Computed values

DFT-PBEsol predicts that Fe1 Ir4 Ru1 [P2/m] has a Fe-site bond length averaged over the 12 nearest neighbours of 2.645 Å.

DFT-r2SCAN predicts that Fe1 La2 Ni1 Ru2 [C2/m] has a Fe-site bond length averaged over the 12 nearest neighbours of 2.913 Å.

DFT-PBEsol predicts that Co2 Fe8 Pd1 Pt1 [C2/m] has a Fe-site bond length averaged over the 12 nearest neighbours of 2.603 Å.